First-principles data

Cr2Co3Ni3 in Fmmm
functional: PBEsol
remark: doubtful
net moment: 0.2 μB/atom

(010) NbFeSr₂O₆ surface in P2₁/c, No. 14, 8.3 Å thin film
functional: r2SCAN+rVV10
remark: not the ground state
net moment: 0.5 μB/atom

(11-20) AuPd₂V surface in R3m, No. 160, 5.5 Å thin film
functional: PBEsol
net moment: 0.1 μB/atom

(100) Ni₄Co₃V surface in I4/mmm, No. 139, 6.9 Å thin film
functional: PBEsol
remark: doubtful
net moment: 0.6 μB/atom

CuMn₅Ge₂ in Amm2, No. 38
functional: PBEsol
net moment: 1.1 μB/atom

In3FeIr4O14 in R-3m
functional: HSE06
remark: doubtful
net moment: 0.0 μB/atom

CuAgCo₂ in R3m, No. 160
functional: PBEsol
net moment: 0.8 μB/atom

Tl₃Eu in Pm-3m, No. 221
functional: EV93
net moment: 1.8 μB/atom

(0001) CuFeO₃ surface in R-3, No. 148, 4.5 Å thin film
functional: r2SCAN
remark: not the ground state
net moment: 0.6 μB/atom

(110) eta-Mn₃N₂ surface, 5.9 Å thin film
functional: HSE06
remark: not the ground state
net moment: 2.5 μB/atom

(100) CuUSb₂ surface in P4/nmm, No. 129, 12.9 Å thin film
functional: PBEsol
net moment: 0.6 μB/atom

CrCs₂F₆, (110)-oriented film, t ≈ 13 Å, outermost F atoms replaced with Br
functional: HSE06
net moment: 0.3 μB/atom